{"formula": "lithium sodalite (Li4Al3Si3O12Cl)", "xc": "DFT-r2SCAN", "remark": "signs depend on the cell's orientation", "electrons' part of the Pockels coefficient (r41) [pm/V]": -0.16}
{"formula": "aluminum nitride", "sg": "#160", "xc": "DFT-r2SCAN", "remark": "signs depend on the cell's orientation", "electrons' part of the Pockels coefficient (r33) [pm/V]": -0.33, "electrons' part of the Pockels coefficient (r13) [pm/V]": -0.04, "electrons' part of the Pockels coefficient (r51) [pm/V]": -0.04}